Calculated properties

* amorphous phase of InGaZnO4 (3 K/ps quench), In atom (neighbours O at 2.12, 2.13, 2.14, 2.15, 2.27 and 2.32 Å; nearest metal Ga at 3.18 Å; 4.86 Å from the defect) at an O vacancy (charge +1; the missing O was bonded to 2 In and 1 Zn; nearest metals Zn at 1.9 Å, In at 2.0 Å, In at 2.0 Å, Ga at 3.3 Å and Zn at 3.6 Å): HSE06 on r²SCAN geometries (remark: a learned potential made the glass; this form is never the stable one in HSE06) net s spin on the atom (in its PAW sphere) 0.005 electrons, net p spin on the atom (in its PAW sphere) 0.004 electrons, net d spin on the atom (in its PAW sphere) 0.002 electrons